First-principles data

compound  space group  functional  result
SrY2Te4  P2/m, monoclinic  the study of doping limits (r2SCAN+rVV10, against HSE06's band edges)  n-type Fermi-level pinning position below the conduction band edge -0.45 eV; p-type doping limit relative to the valence band maximum 0.40 eV; larger of the doping-limit offsets E_C − E_lim(n) and E_lim(p) − E_V 0.40 eV
Cs2K5Mo3O13  P2/c, monoclinic  r2SCAN+U  mass per unit volume 3.32 g/cc; energy above the lowest-energy combination of other phases 63 meV/atom
TlCo3S5  P2_1/m, monoclinic  r2SCAN+rVV10  mass per unit volume 6.04 g/cc; energy above the lowest-energy combination of other phases 20 meV/atom; crystal binding energy relative to isolated atoms 4.14 eV atom⁻¹
Ca4LaCu4O8Cl2  I4/mmm  r2SCAN+rVV10  formation energy per atom -2.27 eV atom⁻¹
ZnBe2Te3  Cc, monoclinic  HSE06  computed bandgap energy 2.74 eV
Na2AuB5O9  P212121  r2SCAN  incompressibility 70 GPa
VW  Pm-3m, cubic  r2SCAN, harmonic  lowest zone-centre optical mode frequency calculated with r2SCAN (negative if imaginary) 286 cm⁻¹; max. phonon frequency at q = 0 (r2SCAN, without NAC) 286 cm⁻¹; softest cell-doubling zone-boundary phonon in r2SCAN (imaginary frequencies given as negative) 110 cm⁻¹; largest imaginary phonon frequency (r2SCAN, given as negative, 0 if none) 0 cm⁻¹; r²SCAN maximum phonon frequency ω_max 331 cm⁻¹; centre of gravity of the r²SCAN vibrational density of states 205 cm⁻¹
(102)-oriented HgBe3Te4 surface  I-42m, tetragonal  r2SCAN  ionisation energy 5.49 eV